{"compound": "Zr5Ga3", "space_group": "I4/mcm", "method": "DFT-r2SCAN", "E_f [eV/atom]": -0.58}
{"compound": "CdZn3Se2Te2", "space_group": "P3m1", "method": "DFT-r2SCAN", "E_f [eV/atom]": -0.63}
{"compound": "Mn2SnPb3", "space_group": "Fmm2", "method": "DFT-r2SCAN", "remark": "doubtful: it includes the strain energy of another functional's geometry", "E_f [eV/atom]": 0.13}
{"compound": "Sc2FeAg", "space_group": "P4/mmm", "method": "rMS-RPBEl", "remark": "doubtful: it includes the strain energy of another functional's geometry", "E_f [eV/atom]": -0.23}
{"compound": "TiS3", "space_group": "Cmcm", "system": "free-standing 2D crystal, layer count 1", "method": "revTPSS", "remark": "doubtful: it includes the strain energy of another functional's geometry", "E_f [eV/atom]": -1.04}
{"compound": "HfZr3Ir2Ga6", "space_group": "R3m", "method": "DFT-PBEsol", "E_f [eV/atom]": -0.66}
{"compound": "Pb2HgO2Cl2", "space_group": "C2/m", "method": "MS2", "remark": "doubtful: it includes the strain energy of another functional's geometry", "E_f [eV/atom]": -1.05}
{"compound": "Ta3V3SiGe2", "space_group": "P-62m", "method": "SevenNet-l3i5 (machine-learned potential)", "E_f [eV/atom]": -0.45}
{"compound": "Pt2AuCu2Pd3", "space_group": "C2/m", "method": "PET-OMAD-S (machine-learned potential)", "E_f [eV/atom]": -0.06}
{"compound": "Mo4Ni3", "space_group": "P6/mmm", "method": "DFT (LDA)", "E_f [eV/atom]": -0.01}
{"compound": "Co2NiCu2", "space_group": "I4mm", "method": "DFT-PBEsol", "E_f [eV/atom]": 0.11}
{"compound": "Mo5Al", "space_group": "C2/m", "method": "DFT-HSE06", "E_f [eV/atom]": -0.08}
{"compound": "Hf2ZrNi4Si4", "space_group": "Immm", "method": "PET-OMat-S (machine-learned potential)", "E_f [eV/atom]": -0.87}
{"compound": "Ge2Te3", "space_group": "P-31m", "method": "MS0", "remark": "doubtful: it includes the strain energy of another functional's geometry", "E_f [eV/atom]": -0.01}
{"compound": "Ca5Se4Te", "space_group": "I4/m", "method": "optB86b-vdW", "remark": "doubtful: it includes the strain energy of another functional's geometry", "E_f [eV/atom]": -2.02}
{"compound": "Y8Ni4Al3Ga", "space_group": "I4/mmm", "method": "SevenNet-l3i5 (machine-learned potential)", "E_f [eV/atom]": -0.43}
{"compound": "Hf4Nb3C7", "space_group": "C2/m", "method": "DFT-PBEsol", "E_f [eV/atom]": -0.89}
{"compound": "Pt7Au2", "space_group": "P-31m", "method": "vdW-DF-C09", "remark": "doubtful: it includes the strain energy of another functional's geometry", "E_f [eV/atom]": 0.06}
{"compound": "CsHgBrI2", "space_group": "P21/m", "method": "GAM", "E_f [eV/atom]": -0.98}
{"compound": "FeGeOSe", "space_group": "Pca21", "method": "DFT-HSE06", "remark": "not the ground state; doubtful: it includes the strain energy of another functional's geometry", "E_f [eV/atom]": -0.80}
{"compound": "Y6MnSn2", "space_group": "P-62m", "method": "DFT-r2SCAN", "E_f [eV/atom]": -0.54}
{"compound": "AuIn2SnBi", "space_group": "P3m1", "method": "r²SCAN+SOC", "remark": "doubtful: it includes the strain energy of another functional's geometry", "E_f [eV/atom]": -0.05}
{"compound": "Mn4AlFeCo2C8", "space_group": "C2", "method": "DFT-HSE06", "remark": "doubtful", "E_f [eV/atom]": 0.92}
{"compound": "ZnInSiN3", "space_group": "Cc", "method": "PET-MAD-S 1.6 (machine-learned potential)", "E_f [eV/atom]": -0.67}